Simulation summary

Within DFT-r2SCAN, a Ga atom (bonded to 5 O; 2.10 Å from the defect) at an O vacancy (charge +2; the missing O was bonded to 1 In, 1 Ga and 2 Zn; nearest metals Zn at 2.0 Å, Ga at 2.1 Å, Zn at 2.1 Å, In at 2.9 Å and Zn at 3.1 Å) in amorphous InGaZnO4 with a low mass density of 4.75 g cm⁻³ (remark: such values missed their lab check; a learned potential made the glass) is found to have a ⁷¹Ga C_Q of 26.9 MHz and a quadrupolar asymmetry parameter η_Q of 0.33.
the aqueous conversion of [Cu(C2H4N4)(OH)(H2O)3]⁺ (square pyramidal, doublet, ligand bound by 1 ring N, protonated at ring N) to [Cu(C2H4N4)(OH)(H2O)2]⁺ (square planar, doublet, ligand bound by 1 ring N, protonated at ring N) (balanced by liquid water; ligand, in any protonation state: 3-amino-1,2,4-triazole) was studied in PBE0-D3(BJ)/SMD//B3LYP-D4 with no outer waters (remark: not checked against measurements), where its change in standard Gibbs free energy at 25 °C equals -0.3 kJ mol⁻¹.
Sc on Al's site next to interstitial H in wurtzite AlN (P63mc) (charge -1, Cs symmetry, local vibrational mode: the highest of 3, mainly a stretch of Sc-H) was studied in DFT-r2SCAN, where its harmonic wavenumber equals 1768 cm^-1 and its ω_harm (defect H → D) equals 1265 cm^-1.
Within ωB97M-V//r2SCAN+rVV10 with a CCSD(T) cluster correction, the reaction O-BCl2* + H2O → O-BCl(OH)* + HCl (co-reactant's ligand exchange; following O-H* + BCl3 → O-BCl2* + HCl; the grafted B is bonded to one O of the surface) on alpha-cristobalite SiO2 (101) surface, single silanol coverage 4.9 /nm² (1.63 nm² slab cell) (remark: r2SCAN+rVV10 missed its lab check on barriers) is found to have a forward reaction barrier from the adsorbed state of 0.62 eV, a ΔE_TS with reactants at infinite separation as reference of -0.27 eV, an energy barrier of the reverse surface reaction, from adsorbed products of 0.57 eV and an overall energy barrier including desorption (largest rise from any state to a later one) of 0.62 eV.
Within DFT-PBEsol, perovskite (CaTiO3)_8 containing 2 Ca-site La and 2 Ti-site Al (single quasirandom supercell with P1 symmetry at zero stress, pseudocubic axes a, b, c from shortest to longest) (remark: not checked against measurements) is found to have a length of lattice vector a of 3.800 Å, a unit-cell edge length b of 3.801 Å, a unit-cell dimension c of 3.815 Å and a cell volume per formula unit of 55.11 Å³.
Slip by 1/3[2-1-10] on (0001) in SiC (P63mc) (4H polytype, in the shuffle set, under 2% compressive biaxial strain in the plane) was studied in LDA on r2SCAN geometries (remark: not checked against measurements), where its unstable stacking fault energy γ_usf with relaxation only normal to the slip plane equals 3929 mJ/m².
A vacant Ni lattice site at the 1/2⟨110⟩ pure edge dislocation in Ni (Fm-3m, No. 225) (Burgers vector b = 1/2⟨110⟩, ξ = ⟨112⟩, glide on (111), linear defect density of 1 per 8.7 Å) was studied in r2SCAN on RPBE geometries (remark: this method missed its lab check), where its E_b to the dislocation, positive if attractive equals 0.44 eV.
the reaction CH3OH* → CH2OH* + H* on Mo(321) was studied in rev-vdW-DF2 (remark: this method missed its lab check), where its activation energy from the adsorbed reactant equals 0.67 eV and its energy of the activated complex relative to the reactant in the gas phase equals -0.37 eV.